First-principles data

Crystal & Space group & System & Theory & Remark & Result \\
\hline
Ni2Si & Pnma & S trapped at a vacancy of Ni, the lowest of the inequivalent Ni sites, S next to 8 Ni, one Si atom moved from its own site to a site of Ni & RPBE on rescaled r²SCAN geometries & not checked against measurements; the small cell strains the interstitial, raising its energy; includes the vacancy's move to another kind of site & interstitial S–vacancy binding energy without zero-point correction (positive = attractive) 1.96 eV; S–vacancy binding energy (relative to interstitial S, positive for attraction, with r2SCAN ZPE correction) 1.97 eV \\
ditantalum nitride & No. 162 & S trapped at a vacancy of Ta, S environment: 5 Ta + 1 N, off-lattice host N & RPBE on rescaled r²SCAN geometries & not checked against measurements; the lowest interstitial has a host atom off its site, which may take a high barrier to reach; in the undisturbed crystal it would dissolve less, bind to vacancies more strongly and perhaps move faster & interstitial S–vacancy binding energy without zero-point correction (positive = attractive) 2.80 eV; S–vacancy binding energy (relative to interstitial S, positive for attraction, with r2SCAN ZPE correction) 2.82 eV \\
ruthenium & No. 194 & S trapped at a vacancy, sulfur with 9 Ru in its first coordination shell & r2SCAN meta-GGA & not checked against measurements; the small cell strains the interstitial, raising its energy & interstitial S–vacancy binding energy without zero-point correction (positive = attractive) 4.90 eV; binding energy Eb between the vacancy and the S interstitial (zero-point vibrations included, positive if binding is favourable) 4.96 eV \\
tungsten & No. 223 & S trapped at a vacancy, energetically most favorable W site, S adjacent to 8 W & PBEsol on rescaled r²SCAN geometries & not checked against measurements & interstitial S–vacancy binding energy without zero-point correction (positive = attractive) 5.72 eV; S–vacancy binding energy (relative to interstitial S, positive for attraction, with r2SCAN ZPE correction) 5.76 eV \\
tantalum nitride & No. 187 & S trapped at a vacancy of N, S coordinated by 6 Ta and 8 N & RPBE on rescaled r²SCAN geometries & not checked against measurements; the small cell strains the interstitial, raising its energy & interstitial S–vacancy binding energy without zero-point correction (positive = attractive) 8.21 eV; S–vacancy binding energy (relative to interstitial S, positive for attraction, with r2SCAN ZPE correction) 8.21 eV \\